{"compound": "Pt(100) (Fm-3m) deposited on HoMg(100) (Pm-3m)", "method": "r2SCAN+rVV10", "work of separation [J m⁻²]": 5.20, "shortest nearest-neighbour distance across the interface [angstrom]": 2.51, "contact potential difference V_CPD [eV]": 2.79}
{"compound": "CuI(110) (F-43m) deposited on CuAlTe₂(110) (I-42d)", "method": "r2SCAN+rVV10", "work of separation [J m⁻²]": 0.723, "shortest nearest-neighbour distance across the interface [angstrom]": 2.49, "interface dipole (ID) [eV]": -0.279}